Computed values

BEEF-vdW gives dysprosium monosulfide in No. 225 (remark: not the ground state) a total magnetic moment per atom of 2.2 μB/atom.

r2SCAN meta-GGA gives Au substituting for Ni in La3NiAlS7 in P63 (1 in 4) (remark: not the ground state) a net μ_spin per cell of 5 Bohr magnetons and a largest single-site spin moment (m_max) of 1.418 Bohr magnetons.

OFR2 gives MgLaY in I4mm an electronic DOS in a window of about ±0.2 eV centered on the Fermi energy of 1.337 states/eV per atom and an average band velocity magnitude at EF of 2.047 10⁵ m/s.

HSE12 gives a (010)-oriented slab of InTi₄ (thickness ≈ 8 Å, indexed as {001} in the underlying tetragonal cell, Tl substituted for the outermost In) an electronic DOS in a window of about ±0.2 eV centered on the Fermi energy of 0.256 states/eV per atom, a spin polarisation in the vicinity of the Fermi level of 2.73 % and a largest single-site spin moment (m_max) of 1.379 Bohr magnetons.

r2SCAN meta-GGA predicts that AlMoWTi in No. 216 has a lattice parameter a of 6.288 Å.

HSE12 predicts that a (1 0 0)-oriented surface of Pd₂Pt₅Mg in No. 139 (5.8-Å-thick slab) (remark: doubtful: it includes the strain energy of another functional's geometry) has a surface energy of 2.0 J/m^2.

r2SCAN+D3(BJ) predicts that a neutral vacant Cu site (VCu) (site 1 of 3) in In₂Cu₉Sc in No. 12 (periodic cell with 36 atoms) has an electronic DOS in a window of about ±0.4 eV centered on the Fermi energy of 0.462 states/eV per atom.

SevenNet-l3i5 (machine-learned potential) gives Co-site Ru (RuCo) (site 2 of 3) in PtCo₄Mn₃ in No. 115 (site fraction 1/16) a substitutional energy of 0.5 eV.